Compound, Space group, System, Theory, Remark, Valence band maximum below the vacuum level [eV]
K2PdP2, Cmcm, "(010) surface, ending in K over 2 P, from the bulk band edges", HSE06, "The ionisation energy lies outside the usual range, so it may be wrong", 2.13
Sr5Cu2O8, I4/mmm, "(100) surface, ending in SrCu2O4 over Sr2O2, from the bulk band edges", r2SCAN, -, 5.21
BaMoO3(SeO3), P21/c, "(011) surface, ending in O over half a plane of O and O, from the bulk band edges", HSE06, -, 7.69
Ba5B4O10F2(001), C2/c, "outermost layer 2 O, subsurface B and O, from the bulk band edges", HSE06, -, 6.52
NdP5(110), P21/m, "outermost layer a half layer of P, subsurface P and P, from the bulk band edges", r2SCAN, 4f levels left out, 4.95
V4OF11(010), P1, "outermost layer 2 F, subsurface V2OF, from the bulk band edges", HSE06, -, 8.67
MgTiIrAl(100), F-43m, "outermost layer a half layer of TiAl, subsurface MgIr, from the bulk band edges", r2SCAN, -, 3.54
cesium magnesium tribromide(10-10), P63/mmc, "outermost layer CsBr, subsurface 2 Br, from the bulk band edges", r2SCAN+rVV10, -, 5.99
AgInSeS, I212121, "(101) surface, ending in Se over In, from the bulk band edges", r2SCAN+rVV10, -, 5.77
Ni3V2O8, Cmce, "(110) surface, ending in O over half a plane of O and NiVO, from the bulk band edges", r2SCAN+U, -, 7.86
MgHfN2, I41/amd, "(101) surface, ending in MgN over HfN, from the bulk band edges", HSE06, -, 4.62
MgZn3O4(110), Pmn21, "outermost layer ZnO, subsurface ZnO, ZnO and MgO, from the bulk band edges", r2SCAN, -, 6.46
Tm2ZnS4(100), Pnma, "outermost layer Tm, subsurface 2 S, from the bulk band edges", HSE06, 4f levels left out, 7.21
Mg2Ta2O7(100), P-1, "outermost layer Mg, subsurface O, from the bulk band edges", r2SCAN, -, 7.08
titanite-type CaAlTaO5(001), -, "outermost layer a half layer of CaAlO, subsurface O, from the bulk band edges", HSE06, -, 7.78
CuNiF4(010), P21/c, "outermost layer 2 F, subsurface CuNi, from the bulk band edges", HSE06, -, 9.26
Mg2Si, Fm-3m, "(110) surface, ending in Mg2Si over Mg2Si, from the bulk band edges", HSE06, -, 4.12
Mg5TeSe4(001), I-4m2, "outermost layer a half layer of Mg, subsurface Se, Mg, Se, Mg, Se, Mg and Se, from the bulk band edges", r2SCAN+rVV10, -, 5.52
Na2UTeO7, Ama2, "(010) surface, ending in half a plane of Na2Te2 over O and 2 O, from the bulk band edges", r2SCAN, -, 5.42
Cu2ZnSiSe2S2(111), Fmm2, "outermost layer a half layer of Zn, subsurface S, from the bulk band edges", HSE06, -, 5.97
Rb2TiBr6, Fm-3m, "(331) surface, ending in 2 Br (out of RbBr3) over RbBr (out of RbBr3) and Ti, from the bulk band edges", r2SCAN+rVV10, -, 6.62
europium aluminum borate(100), C2, "outermost layer O, subsurface a half layer of O, AlB, a half layer of O and O, from the bulk band edges", HSE06, -, 8.09
SrGa2As2(210), P2/m, "outermost layer Ga, subsurface 2 Ga, from the bulk band edges", HSE06, -, 3.54
Ca2CoWO6(10-1), P21/c, "outermost layer O, subsurface O, from the bulk band edges", HSE06, -, 6.87